Computed values

gas-phase electron–MoS$_{2}$ collision process yielding the MoS⁺ fragment ion, a neutral S atom and 2 free electrons by PBE0-D3(BJ)//ωB97X-D3(BJ) (remark: not checked against measurements) → minimum energy thermochemically required for the reaction at 0 K 11.96 eV
the gas-phase dissociative ionization e⁻ + SiFBr2I → SiFBr2⁺ + I + 2 e⁻ by ωB97M-V//ωB97X-D3(BJ) (remark: not checked against measurements) → minimum energy thermochemically required for the reaction at 0 K 10.92 eV
gas-phase dissociative ionization e⁻ + Mo(tBu)Cl5 → MoCl5 + tBu⁺ + 2 e⁻ by r2SCAN-D4//ωB97X-D3(BJ) (remark: not checked against measurements; the neutral has a lower form) → minimum energy thermochemically required for the reaction at 0 K 6.92 eV
the gas-phase dissociative electron attachment e⁻ + Al(SiMe3)Cl → AlCl⁻ + SiMe3 by B2GP-PLYP-D3(BJ)//ωB97X-D3(BJ) (remark: not checked against measurements) → minimum energy thermochemically required for the reaction at 0 K 1.01 eV
gas-phase dissociative ionization e⁻ + InMe(NMe2) → InMe⁺ + NMe2 + 2 e⁻ by CCSD(T)//ωB97X-D3(BJ) (remark: not checked against measurements) → minimum energy thermochemically required for the reaction at 0 K 8.50 eV
gas-phase ion-pair formation e⁻ + AlMe(OH) → AlMe⁺ + OH⁻ + e⁻ by r2SCAN-D4//ωB97X-D3(BJ) (remark: not checked against measurements) → minimum energy thermochemically required for the reaction at 0 K 10.13 eV
electron-induced loss of a singly charged iodine cation from gas-phase SiFClI leaving neutral SiFCl and 2 free electrons by PBE0-D3(BJ)//ωB97X-D3(BJ) (remark: not checked against measurements) → minimum energy thermochemically required for the reaction at 0 K 11.88 eV
gas-phase DEA reaction MoO$_{2}$F$_{2}$ + e⁻ → MoOF$_{2}$ + O⁻ by r2SCAN-D4//ωB97X-D3(BJ) (remark: not checked against measurements) → minimum energy thermochemically required for the reaction at 0 K 5.19 eV